## amorphous phase of InGaZnO$_4$ (270 K/ps quench), In atom (neighbours O at 2.03, 2.03, 2.09 and 2.41 Å; nearest metal In at 2.83 Å; 3.02 Å from the defect) at an O vacancy holding one H (charge 0; as H on metal; the missing O was bonded to 1 In, 1 Ga and 1 Zn; nearest metals Zn at 1.4 Å, Ga at 2.0 Å, In at 3.0 Å, In at 3.2 Å and Ga at 3.3 Å)
HSE06 on r²SCAN geometries results
remark: not checked against measurements; a learned potential made the glass; it may ionize in a larger cell; this method's Ga and In couplings were 30 to 70% too small in two measured radicals; the isotropic part lacks core polarization; this form is never the stable one in HSE06
isotropic part of the ¹¹⁵In hyperfine tensor: 1371 MHz
¹¹⁵In HFCC (smallest-magnitude principal component): 1312 MHz
¹¹⁵In A-tensor principal value (middle by absolute value): 1319 MHz
largest-magnitude eigenvalue of the In-115 hyperfine matrix: 1481 MHz

## NH adsorption complex on clean Co(0001), not dissociated, surface concentration 1.19E14 cm-2
rev-vdW-DF2 results
length of the shortest adsorbate-to-surface N-Co bond: 1.86 Å

## adlayer of CH$_3$C on the Al-terminated (110) surface of Al$_3$Ti, simulation cell of 1.4 nm² in the surface plane
optB88-vdW//rev-vdW-DF2 results
remark: not checked against measurements; the surface itself rearranges; at best metastable in rev-vdW-DF2
E$_f$ per adsorbate at 8.6 nm⁻² (average, referenced to CH$_4$(g) and H$_2$(g)): 2.34 eV

## N dopant at the O site of amorphous In-Zn-O with cation ratio In:Zn = 2:1, O site, original bond lengths 1.90 Å (Zn), 2.05 Å (In), 2.08 Å (In)
DD-PBE0 results
remark: a learned potential made the glass; not checked against measurements, and a related check on crystals missed; a single hole may be bound too weakly; one site in one model
(+/0) donor level below the conduction band: 0.51 eV
(+/0) donor level above the valence band: 2.08 eV